DFT results

## ordered ZrGe$_{0.75}$Si$_{1.25}$ (space group Amm2, #38)
r2SCAN results
enthalpy of formation: -0.6 eV/atom

## IrO$_6$Ti$_2$ (space group P4$_2$/mnm, #136)
r2SCAN results
mass density: 6.71 g/cc
E$_{hull}$ (compound itself excluded from the hull): 84 meV atom⁻¹
cohesive energy (E$_{coh}$): 6.18 eV/atom

## As$_{24}$La$_{29}$Se$_3$Te$_4$ (space group I4/mmm, #139)
r2SCAN+rVV10 results
enthalpy of formation: -1.8 eV/atom

## rhombohedral NaSc7HfTiN10 (space group R3m)
LDA results
volume per atom: 11 A^3/atom